compound & symmetry & system & functional & remark & result \\
\hline
orthorhombic Zr$_{6}$AlGaSe$_{2}$ & Amm2 & - & LDA & doubtful: it includes the strain energy of another functional's geometry & ΔH$_{f}$ -0.73 eV/atom \\
orthorhombic Y$_{4}$Co$_{3}$Zn & Pmm2 & neutral Y monovacancy (VY) (next to 5 Co and 2 Zn), 32-atom cell & r²SCAN & - & average outward relaxation of the first-neighbor shell around the defect 0.010 Å; maximum change in position of a host atom 0.190 Å \\
hexagonal Mg$_{4}$LaCu & P-62m & neutral Mg on the La site (MgLa), 54-atom cell, from the pure elements & MACE-MPA-0 (machine-learned potential) & - & defect formation energy 1.18 eV \\
triclinic TeSeF & P-1 & - & SevenNet-0+D3(BJ) (machine-learned potential) & doubtful: it relaxed to a cell whose proportions differ from the given one's by over 8% & lowest zone-center optical phonon frequency (negative if imaginary) 19.17 1/cm \\
tetragonal TiWN(1 1 0) & I4$_{1}$md & 7.4 Å film & LDA & - & density of states N(E) averaged over approximately E$_{F}$ ± 0.2 eV 0.801 states/eV per atom \\
rhombohedral MgMnIn$_{4}$S$_{8}$ & R3m & P replacing S (PS) (next to 3 In and 1 Mg), 1 in 16 & PBEsol+DMFT & not the ground state & maximum PM-phase persistent d-shell moment 4.722 μ_B; largest instantaneous d-electron local moment 4.752 μ_B \\
cubic Sc$_{4}$Rh$_{7}$Ge$_{6}$ & Im-3m & Hf replacing Sc (HfSc), 1 in 8 & PBEsol & - & density of states N(E) averaged over approximately E$_{F}$ ± 0.4 eV 0.424 states/eV per atom \\
InGaBAs3 & Imm2 & - & r²SCAN & - & a-axis lattice constant 3.847 Å; unit-cell parameter b 3.847 Å; c-axis length 17.19 Å \\
KFeSe2 & C2/c & Mn substituting for Fe, 1 in 8 & r²SCAN & - & net magnetic moment of the simulation cell (spin only) 0.998 μ_B; highest spin magnetic moment among all atomic sites 3.512 μ_B \\
hexagonal ZrO & P-62m & Sb substituting for Zr (6-fold site), 16.7% Sb & MN12-L & - & density of states N(E) averaged over approximately E$_{F}$ ± 0.4 eV 0.256 states/eV per atom \\
orthorhombic LaRhGe$_{2}$(0 0 1) & Cmcm & 6.5 Å film & vdW-DF2 & doubtful: it includes the strain energy of another functional's geometry & surface energy per unit area 0.71 J/m^2 \\
HfNi2Si2 & I4/mmm & - & vdW-DF-cx & - & density of states N(E) averaged over approximately E$_{F}$ ± 0.4 eV 0.561 states/eV per atom \\
cubic TaNiGa & F-43m & - & HSE06 & - & calculated widest band gap in the vicinity of the Fermi level 0.482 eV; calculated occupied-unoccupied gap 0.482 eV \\
tetragonal In$_{3}$Ga$_{2}$Te$_{3}$Se$_{2}$ & I4/mmm & - & PET-OMat-S (machine-learned potential) & without LO-TO splitting & top zone-centre optical mode 137 1/cm \\
trigonal Mg$_{6}$PtGa$_{2}$ & P31m & Pb replacing Mg (PbMg) (13-fold site), 1 in 36 & PBEsol & doubtful & energy of substitution 0.39 eV \\
monoclinic V$_{7}$Mo$_{2}$(0 0 1) & C2/m & 8.5 Å film & PBEsol & - & density of states N(E) averaged over approximately E$_{F}$ ± 0.2 eV 1.412 states/eV per atom \\
orthorhombic CsPbCl3 & Pnma & - & PBEsol & - & electron effective mass 0.82 m0 \\
α-CuGaO$_{2}$ & - & Cr replacing Cu (CrCu), 25% Cr & PBEsol+SOC & - & net magnetic moment of the simulation cell (spin only) 4.982 μ_B; highest spin magnetic moment among all atomic sites 3.841 μ_B; largest absolute orbital contribution to an atom's magnetic moment 0.008 μ_B \\
tetragonal PtAuAl$_{4}$ & P4/mmm & Cd replacing Al (CdAl), 1 in 16 & PBEsol & - & energy of substitution 1.04 eV \\
monoclinic La$_{5}$Ir$_{2}$Zn$_{5}$(1 0 0) & C2/m & 11.5 Å film & r²SCAN & - & nearest-neighbor distance averaged over all atoms 2.693 Å; slab thickness d between the centres of the outermost atoms 10.77 Å; minimum atomic pair distance r$_{min}$ 2.482 Å \\
orthorhombic AgRh$_{3}$Ni$_{5}$ & Fmm2 & - & PBEsol+DMFT & - & maximum PM-phase persistent d-shell moment 0.350 μ_B; largest instantaneous d-electron local moment 1.267 μ_B; quasiparticle mass renormalization 1.838 \\
HfZr$_{2}$TiS$_{8}$ & - & sheet & vdW-DF2 & - & electron affinity χ 5.89 eV \\
rhombohedral NiAgCu$_{2}$ & R-3m & - & LDA & - & calculated band gap 0.00 eV \\
monoclinic Ag$_{3}$Al$_{5}$(0 1 0) & Cm & 7.3 Å film & LDA & doubtful: it includes the strain energy of another functional's geometry & surface energy per unit area 1.18 J/m^2 \\
tetragonal MnFe$_{3}$PtNi$_{3}$(1 1 0) & P4mm & 9.2 Å film & HSE06 & - & calculated band gap 0.00 eV \\
monoclinic In$_{2}$Ga$_{2}$AsSb$_{3}$ & Pm & neutral Sb on the Ga site (SbGa) (next to 4 Sb), 32-atom cell & HSE06 & - & calculated occupied-unoccupied gap 0.000 eV \\
hexagonal Ru$_{7}$Rh$_{2}$Pt & P-6m2 & Ag replacing Ru (AgRu) (site 3 of 4), 4.76% Ag & r²SCAN & - & density of states N(E) averaged over approximately E$_{F}$ ± 0.4 eV 0.994 states/eV per atom \\
monoclinic Y$_{2}$Rh$_{2}$Zn & C2/c & - & PBEsol & - & density of states N(E) averaged over approximately E$_{F}$ ± 0.2 eV 0.529 states/eV per atom \\
tetragonal Y$_{2}$AuIn$_{8}$ & P4/mmm & neutral In monovacancy (VIn) (site 1 of 3), 33-atom cell & r²SCAN & - & density of states N(E) averaged over approximately E$_{F}$ ± 0.4 eV 0.379 states/eV per atom \\
double perovskite NaMgLaTeO$_{6}$ & - & Cs replacing Na (CsNa), 1 in 4 & PBEsol & - & energy of substitution 0.82 eV \\
rhombohedral TiCoSi$_{4}$(11-20) & R-3m & 9.0 Å film & HSEsol & - & calculated band gap 0.00 eV \\
triclinic SrAu$_{3}$Si$_{2}$ & P-1 & - & OFR2 & - & density of states N(E) averaged over approximately E$_{F}$ ± 0.4 eV 0.376 states/eV per atom \\